DFT results

Q: What does DFT (LDA) give for Sb_Sn (next to 2 S and 4 Se) in tetragonal Sn2Pb3S4Se (space group I4mm) (1 in every 10 substituted)?
A: The calculated gap between filled and empty levels is 0.000 eV.